Within HSE06 (partly with r2SCAN force constants) + T-matrix and Boltzmann transport, interstitial As in C [Fd-3m] (charge +2, 1 unpaired electron, no free-carrier scattering, 1e20 defects/cm³) (remark: the same calculation in r2SCAN missed its lab check on dopants that give free carriers; leaves out scattering by the defect's spin or reorientation; from a small supercell, whose images affect the defect strongly) is found to have a mean phonon-defect scattering rate (4 THz) of 4.4 ns⁻¹, a mean phonon-defect scattering rate (6 THz) of 220 ns⁻¹, a mean phonon-defect scattering rate (8 THz) of 490 ns⁻¹, a mean phonon-defect scattering rate (12 THz) of 280 ns⁻¹, a mean phonon-defect scattering rate (16 THz) of 200 ns⁻¹ and a mean phonon-defect scattering rate (24 THz) of 160 ns⁻¹.

Within DFT-r2SCAN, Al vacancy in Ru2Al3 [I4/mmm] (remark: this method missed its lab check on diffusion in compounds; uses lower magnetic states in which it wasn't relaxed) is found to have an effective formation energy (stoichiometric crystal at 300 °C) of 2.34 eV.

Within DFT (LDA), rutile TiO2 with 7 Ge for Ti in 8 formula units (one quasi-random cell, stress-free, space group Immm, the ideal rutile cell's axes a ≤ b) (remark: the same calculation in PBEsol on the r2SCAN+rVV10 structure missed its lab check) is found to have an optical permittivity along a of 4.52, an optical permittivity along b of 4.52 and an optical permittivity along c of 4.99.

Ti in place of one Si atom in the top plane of the Si/Ti-terminated Ti5Si3(0001) surface was studied in r2SCAN+rVV10 on rescaled rev-vdW-DF2 geometries (remark: the same calculation in rev-vdW-DF2 missed its lab check on pure metals; the slab may have a lower magnetic state), where its substitution energy (Ti taken from solid Ti, Si returned to solid Si) equals 2.89 eV and its segregation energy (from the like site 5.1 Å deep, negative if this site is favored) equals -0.34 eV.

Interstitial H in Au [Fm-3m] (most stable site, H next to 4 Au) was studied in DFT-r2SCAN (remark: rough, from a coarse k-mesh), where its relaxation volume equals 4.0 Å³.

A Zn atom (bonded to 4 O; 3.76 Å from the defect) at an O vacancy (charge 0; the missing O was bonded to 2 In and 1 Ga; nearest metals In at 1.7 Å, In at 1.8 Å, Ga at 2.4 Å, In at 3.0 Å and Ga at 3.4 Å) in a-InGaZnO (In:Ga:Zn = 3:2:1) was studied in DFT-r2SCAN (remark: not checked against measurements; a learned potential made the glass; with the core hole its sign may differ), where its initial-state Zn 1s binding-energy shift (relative to its element's mean in the defect-free film) equals 0.14 eV and its initial-state Zn 1s binding-energy shift (relative to the same atom without the defect) equals 0.09 eV.

Within rev-vdW-DF2//r2SCAN+rVV10, the reaction N-H* + SiHCl3 → N-SiCl3* + H2 (first ligand exchange) on β-Si3N4(0001) surface with 6.0 NH2/nm² and 6.0 NH/nm² (in-plane supercell area of 1.50 nm²) (remark: not checked against measurements) is found to have an adsorption energy before reaction (negative if bound) of -0.55 eV, a reaction energy (from the separated reactants to the separated products) of -1.06 eV, a reaction energy (from the separated reactants to the adsorbed products, before desorption) of -1.14 eV and a desorption energy of the gaseous product of 0.07 eV.

Within HSE06-D3//r2SCAN+rVV10, Mo(CO)6 on 4H-SiC(0001) terminated by one OH group per surface Si atom (not dissociated, surface concentration 1.02E14 cm-2) (remark: not checked against measurements; an idealized termination) is found to have an adsorption energy (negative if bound) of -0.45 eV.

polar orthorhombic (Pca21) HfO2 with Ce on 6.25% of the cation sites ((111) film at +3% biaxial strain, one quasi-random Hf30Ce2O64 cell, uniform polarization reversal through the tetragonal structure) was studied in r2SCAN+rVV10 (remark: this method missed its lab check; the tetragonal structure is distorted; real films switch at far lower fields), where its intrinsic coercive field from the path's steepest slope (forward) equals 7.1 MV/cm and its intrinsic coercive field from the path's steepest slope (backward) equals 23.8 MV/cm.

the gas-phase reaction MoOBr4 → MoOBr3 + Br was studied in r2SCAN-D4//PBE0-D3(BJ) (remark: not checked against measurements), where its reaction enthalpy at 298 K equals 159.5 kJ/mol.

The reaction OH* + HexSH → C6H13S* + H2O (HexSH = hexanethiol) on methylated amorphous SiO2 (a model of SiOCH), with 2.8 Si-CH3 and 1.4 OH per nm² (1.45 nm² cell, gas at 10 Pa) was studied in transition-state theory on rev-vdW-DF2//r2SCAN+rVV10 (remark: this method missed its lab check on sticking probabilities; one patch of a glass that a learned potential made; the slab may have a lower form), where its Arrhenius activation energy of the reaction from the adsorbed state (250 °C) equals 1.58 eV, its log10 of the rate constant of the reaction from the adsorbed state in s⁻¹ (250 °C) equals -3.4, its log10 of the reverse rate constant in s⁻¹ (250 °C) equals 3.2 and its log10 of the reaction probability per collision (250 °C) equals -14.3.

The reaction AlMe2(OiPr) → AlMe(OiPr)* + Me* (AlMe2(OiPr) = isopropoxodimethylaluminium) at a full inhibitor layer of butanethiol (bound by BuSH → C4H9S* + ½ H2; 6.1 per nm²) on clean Cu(111) (A = 1.48 nm² per cell) was studied in r2SCAN+rVV10 (remark: not checked against measurements; from a constrained structure, not a true saddle; the inhibitors move aside, over an unknown barrier), where its transition-state energy (relative to the separated reactants) equals 4.28 eV, its activation barrier (from the adsorbed state) equals 4.66 eV and its shift of the transition-state energy by the inhibitor (inhibited less uninhibited surface, each at its best site) equals 5.52 eV.

an O vacancy holding two H in amorphous In-Ga-Zn oxide (In:Ga:Zn = 1:1:2) (mean value over the sites) was studied in DFT-HSE06 (remark: a learned potential made the glass; not checked against measurements; the RPA puts such levels lower in energy), where its transition level below conduction band (+2/0) equals -0.36 eV and its transition level below conduction band (+2/0, after any downhill hop at each charge) equals -0.27 eV.

N interstitial at the (10-12) coherent twin boundary in Ru [P63/mmc] was studied in RPBE on r2SCAN geometries (remark: not checked against measurements), where its segregation energy (on the lowest site in the fault, negative if bound) equals -0.995 eV.

Within ωB97M-V//PBE0-D3(BJ), the gas-phase reaction As(OtBu)3 → As(OtBu)2 + OtBu (remark: not checked against measurements) is found to have a bond dissociation enthalpy at 298 K of 323.2 kJ/mol, a Gibbs energy of reaction at 298 K and 1 bar of 261 kJ/mol, a Gibbs energy of reaction at 500 K and 1 bar of 217 kJ/mol and a Gibbs energy of reaction at 700 K and 1 bar of 174 kJ/mol.

a regular O atom near the interface of amorphous Al2O3 on ZnO(11-20) (1.3 Å into the amorphous Al2O3 from interface 2, total charge +1, reaction: O-H → H on another O, sought towards the channel's middle) was studied in DFT-r2SCAN (remark: one path at one site in one model; the reactants have a lower arrangement; not checked against measurements), where its forward barrier equals 0.05 eV and its reaction energy (final less initial state) equals -0.49 eV.

Within harmonic transition-state theory on r2SCAN+rVV10//rev-vdW-DF2, CH3NH2* dissociation into CH3NH* + H* on ScSi(010) (Sc/Si termination, c < a < b setting) (remark: the same calculation in rev-vdW-DF2 missed its lab check on barriers; the program warned about an electronic state) is found to have a log10 of the forward rate constant in s⁻¹ (200 °C) of 3.3, a log10 of the forward rate constant in s⁻¹ (300 °C) of 4.8 and a log10 of the forward rate constant in s⁻¹ (400 °C) of 5.9.

An N atom (in C11H24HfN3; bonded to 2 C and Hf; N-C 1.44 to 1.45 Å, N-Hf 2.04 Å) of reacted HfCp(NMe2)3 (turned into C11H24HfN3 (with H from the slab, on O)) on hydroxylated monoclinic ZrO2(-111) surface (4.5 bridging OH/nm²) (areal coverage of 0.75 per square nanometer) was studied in r2SCAN+rVV10 (remark: other products may be lower), where its height above the adsorbate-free surface's top heavy atom equals 3.1 Å.

Within harmonic transition-state theory on r2SCAN+rVV10//rev-vdW-DF2, the elementary step W(CH2)* → W* + CH2* on the Si-terminated (112) surface of the tetragonal polymorph of WSi2 (remark: the same calculation in rev-vdW-DF2 missed its lab check on barriers) is found to have a log10 of the forward rate constant in s⁻¹ (200 °C) of -2.8, a log10 of the forward rate constant in s⁻¹ (300 °C) of -0.1 and a log10 of the forward rate constant in s⁻¹ (400 °C) of 1.9.

An interstitial Zn atom (Zn_i) in zinc-blende BP was studied in r2SCAN with HSE06 band edges (remark: a lower state may be missing; a further charge may be stable), where its highest stable charge equals 2 e and its lowest stable charge equals 0.00 e.

Within PBE0-D3(BJ) on r2SCAN+rVV10 geometries, one H2 molecule in amorphous Al2SiO5 (at one cell's bottleneck, in a ring of 3 Al, 3 Si and 6 O atoms, centred 1.82 Å from the nearest atom of the undisturbed glass, closest contact H to O 2.24 Å) (remark: not checked against measurements; a learned potential made the glass; bonds of the glass change) is found to have a barrier to permeation (highest point of the easiest path through the glass, relative to the free gas) of 1.03 eV and a barrier to diffusion (highest point of the easiest path through the glass, relative to the lowest site) of 1.25 eV.

the reaction [Pd(H2O)4]²⁺ + C6H4N3⁻ ⇌ [Pd(C6H4N3)(H2O)3]⁺ + H2O in aqueous solution (ligand, in any protonation state: benzotriazole) was studied in r2SCAN-D4/SMD//B3LYP-D4 with no outer waters (remark: the same calculation in ωB97M-V/SMD missed its lab check; the method's mean absolute error on like measurements is 8.8 log units), where its log10 of the binding constant at 25 °C equals 23.3.

Within r2SCAN-D4//ωB97X-D3(BJ), the reaction HfOCl(g) + e⁻ → HfO⁺(g) + Cl(g) + 2e⁻ (remark: not checked against measurements) is found to have a thermochemical threshold energy at 0 K of 12.37 eV.

Within DFT-r2SCAN, a Ga atom (bonded to 6 O; 2.61 Å from the defect) at interstitial H (charge -1; as a hydroxyl; nearest metals In at 2.6 Å, Ga at 2.6 Å, Ga at 2.8 Å, In at 2.8 Å and In at 3.1 Å) in a-InGaZnO (In:Ga:Zn = 10:1:1) (remark: such values missed their lab check; a learned potential made the glass; it may ionize in a larger cell; metals trap two of the electrons, and in HSE06 such forms are almost never as stable as charge +1; includes a lasting rearrangement of the glass; the sign means little, as η is near 1) is found to have a quadrupole coupling C_Q of ⁷¹Ga of -10.8 MHz and a field-gradient asymmetry η of 0.91.